Calculated properties

HSE06 on r2SCAN geometries gives the 3C polytype of SiC (F-43m) with arsenic substituting for 3.12% of the carbon at a dopant density of 1.5×10²¹ cm⁻³ (periodic neutral impurities, r2SCAN lattice of the undoped host, spin-orbit coupling neglected) (remark: not checked against measurements) a number of delocalised electrons contributed per dopant of 1 and a calculated undoped band-gap energy E<sub>g0</sub> of 2.223 eV.
HSE06 on r2SCAN geometries predicts that 3C-SiC (F-43m) with Bi on 1.56% of the Si sites (7.6×10²⁰ cm⁻³) (periodic array of neutral dopants, at the undoped r2SCAN lattice, no spin-orbit coupling) (remark: not checked against measurements) has a number of delocalised electrons contributed per dopant of 1 and a calculated undoped band-gap energy E<sub>g0</sub> of 2.223 eV.
TASK on r2SCAN geometries gives Si<sub>3</sub>Ge (P-4m2) doped with bismuth to 2.5×10²⁰ cm⁻³ (0.694% of the silicon sites) (ordered alloy, periodic array of neutral dopants, site beside 2 Si and 2 Ge, at the undoped r2SCAN lattice, site symmetry mm2, no spin-orbit coupling) (remark: not checked against measurements; another form is close in energy, and other methods may prefer it) a number of delocalised electrons contributed per dopant of 1.
r²SCAN gives the R3m phase of InGaZnO<sub>4</sub> with tungsten impurities occupying 6.25% of the indium lattice sites (7.7×10²⁰ per cm³) (crystal with Ga and Zn in separate layers, periodic array of neutral dopants, at the undoped r2SCAN lattice, site symmetry 3m, no spin-orbit coupling) (remark: not checked against measurements; one dopant per cell can't show mixed charge states; dopant states pin the Fermi level, so the carrier count is an estimate) a number of delocalised electrons contributed per dopant of 0.54.
r²SCAN gives In2O3 (Ia-3) with Si on 3.12% of the In sites (9.5×10²⁰ cm⁻³) (periodic array of neutral dopants, site beside 6 O, at the undoped r2SCAN lattice, site symmetry -3, no spin-orbit coupling) (remark: not checked against measurements; another form is close in energy, and other methods may prefer it) a number of delocalised electrons contributed per dopant of 1.
LAK on r2SCAN geometries gives SnO<sub>2</sub> (P42/mnm) at a substitutional H doping level of 8.6×10²⁰/cm³ (1.56% of O positions) (periodic neutral impurities, r2SCAN lattice of the undoped host, spin-orbit coupling neglected) (remark: not checked against measurements) a number of delocalised electrons contributed per dopant of 1.
TASK on r2SCAN geometries predicts that β-Ga<sub>2</sub>O<sub>3</sub>:Sn (C2/m) with [Sn] = 1.6×10²¹ cm⁻³ (4.17% of the Ga sites) (neutral impurity under periodic boundary conditions, site surrounded by 6 O, site-symmetry group m (C<sub>s</sub>), cell held at the undoped r2SCAN lattice, without spin-orbit coupling) (remark: not checked against measurements) has a number of delocalised electrons contributed per dopant of 1.
TASK on r2SCAN geometries predicts that InGaZnO<sub>4</sub> in the R3m structure with 25% Si occupancy of the In positions (dopant density 3.1×10²¹ cm⁻³) (non-SOC calculation, crystal with distinct Ga and Zn layers, ordered array of charge-neutral dopants, undoped lattice constants from r2SCAN) (remark: not checked against measurements) has a number of delocalised electrons contributed per dopant of 1.
r²SCAN predicts that crystalline germanium (Fd-3m) doped to 1.4×10²¹ cm⁻³ with substitutional arsenic (3.12 atomic percent) (periodic charge-neutral doping, pristine r2SCAN lattice constants, SOC not included, using the L-valley conduction band edge) (remark: not checked against measurements) has a number of delocalised electrons contributed per dopant of 1.
r²SCAN gives In<sub>2</sub>O<sub>3</sub> (cubic, Ia-3) with 4.17% F occupancy of the O sublattice (1.9×10²¹ cm⁻³) (periodic neutral impurities, r2SCAN lattice of the undoped host, spin-orbit coupling neglected) (remark: not checked against measurements) a number of delocalised electrons contributed per dopant of 1.
TASK on r2SCAN geometries predicts that GaAs (F-43m) with Se on 1.56% of the As sites (3.4×10²⁰ cm⁻³) (periodic array of neutral dopants, at the undoped r2SCAN lattice, no spin-orbit coupling) (remark: not checked against measurements) has a number of delocalised electrons contributed per dopant of 1.
LAK on r2SCAN geometries predicts that 1.5×10²¹ cm⁻³ As-doped Si<sub>3</sub>Ge (P-4m2 host, Ge-site dopant fraction 12.5%) (chemically ordered alloy, periodic neutral impurities, r2SCAN lattice of the undoped host, spin-orbit coupling neglected) (remark: not checked against measurements) has a number of delocalised electrons contributed per dopant of 1.